HfO₂ (space group P2₁/c), (001) face, baddeleyite structure, axes a < b < c, β = 100°, 15.6 Å slab, cut between atomic planes 0.21 Å apart, with O outermost on both sides, reconstructed in a cell of 5.11 × 10.36 Å, on one of the slab's two faces, for the O atom 0.35 Å below the outermost atom; r²SCAN; net Bader charge -1.26 e; closest O-Hf contact 1.943 angstrom
adsorbate-free Ru(0001), In atom (in ClIn; bonded to Cl, and to 3 Ru of the surface) of reacted InCl3 (split into ClIn (on Ru) and 2 × Cl (on Ru)), adsorbed at an areal density of 0.99/nm²; RPBE ΔSCF on r2SCAN+rVV10 geometries (remark: not checked against measurements; other products may be lower); EB(In 3d5/2) + Φ(adsorbate-free surface) − EB(In 3d5/2 of In bonded to 3 Cl in gas-phase InCl₃) -4.24 eV
IrSi (space group Pnma), randomly placed Ir vacancies, 12.0 per 100 lattice sites, or 24% of the Ir sites, atoms at rest, averaged over directions; r2SCAN + Kubo-Greenwood on PBEsol geometries (remark: not checked against measurements; over 15% unsure, as the sampled cells differ; the true value may be far higher, owing to localization; part may come from the host's own distortion; a cell changed shape, which a film might not allow); residual resistivity ρ0 635 μΩ cm; ρ_res/c (c = defect concentration) 53 μΩ cm per % of sites
the gas-phase dissociative electron attachment e⁻ + SiF2(OSiH3) → SiF2 + SiH3O⁻; CCSD(T)//ωB97X-D3(BJ) (remark: not checked against measurements); 0 K thermochemical limit for the reaction 0.42 eV